First-principles data

According to r2SCAN, Ta (tantalum) (space group Im-3m) (under [210] uniaxial tensile stress) has a σ_true at 1% tensile strain of 1.60 GPa, a σ_true at 2.5% tensile strain of 4.11 GPa, a σ_true at 5% tensile strain of 7.87 GPa, a σ_true at 7.5% tensile strain of 10.8 GPa, a σ_true at 10% tensile strain of 12.3 GPa and a σ_true at 12.5% tensile strain of 14.3 GPa.
According to transition-state theory on r²SCAN+rVV10, the reaction N-H* + Hf(OiPr)4 → N-Hf(OiPr)3* + iPrOH (Hf(OiPr)4 = tetraisopropoxohafnium) at a full inhibitor layer of acetic acid (bound by AcOH + NH2* → C2H3O2* + NH3; 4.3 per nm²), less one molecule per cell, on amorphous Si3N4 surface with 4.3 NH2 nm⁻² and 4.3 NH nm⁻² (supercell area 1.16 nm², p_gas = 10 Pa) (remark: not checked against measurements; crowded by its periodic images; its edge-sharing tetrahedra may be unusually reactive; one patch of a glass that a learned potential made; the slab has a lower form; with estimated vibrations) has an Arrhenius activation energy of the surface reaction starting from the adsorbed state at 250 °C of 1.10 eV, a log10 of the attempt frequency for reaction from the adsorbed state in s⁻¹ at 250 °C of 13.1 and a log10 of the surface reaction rate constant relative to the adsorbed state, k in s⁻¹, T = 250 °C of 2.5.